CdGa2Se4 (P1) by PET-OMat-S (machine-learned potential) → energy relative to the I-4 order 29.79 meV/atom
Se (C2/m) by DFT-PBE (remark: doubtful) → density of states within about 0.2 eV of the Fermi level 0.171 states/eV per atom
SeS2 (C2) by revPBE+D3(BJ) → calculated smallest direct gap 1.608 eV
WCrS2Se2 (P3m1) by PBE+D3(BJ) → volume 18 Å³/atom
WMo3S2Se6 (Cm), -4.5% biaxial (100) strain at constant perpendicular cell length by GFN1-xTB (tight binding) (remark: doubtful: it relaxed to a cell whose proportions differ from the given one's by over 8%) → hole mass (harmonic mean over directions) 1.035 m_e, energy relative to the unstrained cell 45.54 meV/atom, mean in-plane stress, positive in tension -9.259 GPa
MgMn5S3Se3 (P3m1), +1.5% biaxial strain in the (10-10) plane by DFT-PBE → magnetic moment 2.1 μB/atom
Na2S (P63/mmc) by DFT-r2SCAN → bulk modulus 31 GPa [experiment: Na2S (antifluorite, Fm-3m): bulk modulus 49.4 GPa (isothermal, literature value used as model input)]
CaZnFe4O8 (R3m), -1.5% uniaxial deformation along [1-100] by SevenNet-0 (machine-learned potential) → energy relative to the unstrained cell 1.280 meV/atom, uniaxial stress, positive in tension -2.299 GPa
AuTa (P4/mmm), keeping the AuCu lattice by DFT (LDA) → density of states within about 0.2 eV of the Fermi level 0.680 states/eV per atom, mean Fermi velocity 6.153 10⁵ m/s
TaVN2 (Imm2) by DFT-PBE (remark: doubtful) → density of states within about 0.2 eV of the Fermi level 0.092 states/eV per atom
Hf2CN (P4/mmm) by DFT-r2SCAN → density of states within about 0.2 eV of the Fermi level 0.203 states/eV per atom, mean Fermi velocity 9.657 10⁵ m/s
GeSc2SeTe3 (Imm2), under biaxial strain of +3% in the (100) plane by MACE-MPA-0 (machine-learned potential) → energy relative to the unstrained cell 12.52 meV/atom, mean in-plane stress, positive in tension 2.167 GPa
InCu7O4 (C2/m), under biaxial strain of -3% in the (001) plane by DFT-PBEsol → lowest optical phonon at the zone centre (negative if imaginary) 31.60 cm⁻¹
Pt3Se4Te2 (P-3m1) by DFT (LDA) (remark: doubtful: it includes the strain energy of another functional's geometry) → formation energy -0.4 eV/atom
AlCu (P4/mmm), -2.25% uniaxial strain along [110] by DFT-PBEsol → lattice constant a 2.749 Å, lattice constant c 3.439 Å, density 5.786 g/cm³, mean distance to the nearest neighbour 2.585 Å, shortest distance from Al to its first shell of neighbours 2.585 Å, longest distance from Al to its first shell of neighbours 2.749 Å [experiment: unstrained AlCu (η, C2/m): density 5.31 g/cm³]
Pb2TiSnO6 (P4/mmm) by DFT-PBE → density 8.475 g/cm³, mean distance to the nearest neighbour 2.155 Å, lattice constant a 4.058 Å, lattice constant c 8.055 Å, mean distance from the Pb site to its 12 nearest neighbours 2.863 Å